Simulation summary

formula	system	method	remark	isotropic ¹¹⁹Sn hyperfine coupling constant A$_{iso}$ [MHz]	anisotropic ¹¹⁹Sn hyperfine coupling constant b (A∥ = a + 2b) [MHz]
tetragonal rutile stannic oxide	cadmium substituting for tin, charge +1, spin 3/2, about C1 symmetry, nucleus: Sn with 6 O at 1.99 to 2.11 Å, 2.11 Å from the atom with the most spin	PBEsol on HSE06 geometries	another electronic state than HSE06's; the isotropic part lacks core polarization	56.4	0.52